Computed values

Calculations on the (100) tetragonal MnSrSi surface [P4/nmm] (5.9-Å-thick slab) with PBEsol+DMFT yield a maximum long-time d-shell magnetic moment in the paramagnetic phase of 2.416 Bohr magnetons and a max. d-shell μ_inst of 2.861 Bohr magnetons. With DFT (PBEsol), we obtain for the (11-20) rhombohedral PtCoIr2 surface [R3m] (6.7-Å-thick slab) an electron work function of 4.9 eV. Calculations on the Hg_In defect in monoclinic InRhLa4 [C2/c] (substitution level 1/4) with optB88-vdW (remark: doubtful: it includes the strain energy of another functional's geometry) yield a substitution energy of 0.0 eV. Calculations on AlGa2Si3P3 [Cm] with BEEF-vdW yield a hole effective mass (harmonic mean over directions) of 0.292 m₀ and a mixing energy relative to AlSiP and GaSiP in the R3m structure of 1.021 meV atom⁻¹. With DFT (PBEsol), we obtain for the Mg_Zn defect in rhombohedral ZnNiIrBa [R3m] (substitution level 1/8) a mean density of states in a window of roughly ±0.4 eV centred on EF of 0.690 states/eV per atom. With DFT (PBEsol), we obtain for tetragonal AgY4La [P4/mmm] a mean atomic volume of 29 Å³ per atom. With DFT-LDA, we obtain for Cd substituting for Zn (4-fold site) in Y2AgZn3Ga4 [P-4m2] (1 in 12) (remark: doubtful: it includes the strain energy of another functional's geometry) a substitution energy of 0.3 eV. Calculations on the Te_Cl defect (site 1 of 2) in tetragonal AuFrCl3 [I4/mmm] (substitution level 1/24) with r2SCAN meta-GGA yield a total spin moment per cell of 1 Bohr magnetons and a maximum atom-resolved spin moment of 0.476 Bohr magnetons. Calculations on α-Sr2VO4 [I4/mmm] with r2SCAN meta-GGA yield a mean density of states in a window of roughly ±0.4 eV centred on EF of 0.266 states/eV per atom, a spin polarization ratio near the Fermi energy of 94.86 % and a maximum atom-resolved spin moment of 0.858 Bohr magnetons. With WC, we obtain for a neutral Sc-on-Mg antisite in Mg2Y3Sc [P4/mmm] (54-atom cell) a mean density of states in a window of roughly ±0.4 eV centred on EF of 1.403 states/eV per atom. With r2SCAN meta-GGA, we obtain for Sc6Te2Se [C2/m] an enthalpy of formation of -1.0 eV atom⁻¹. With SevenNet-0 (machine-learned potential), we obtain for the neutral Ba_i defect in trigonal TiZr2Ba3O9 [P-3m1] (30-atom supercell, referenced to the pure elements) a defect formation enthalpy ΔHf of 7.1 eV.